DFT results

Ga5N3P2 (No. 160) was studied in HISS, where its volume equals 14.3 Å³/atom.